ordered WSe₀.₅STe₀.₅ (space group Cm, No. 8), -1% uniaxial strain along [001] by HSE06 => calculated direct gap E_g,dir 1.097 eV
AsSb₃Se₃Te₃ (space group Pm, No. 6) by PBE0 => calculated direct gap E_g,dir 0.999 eV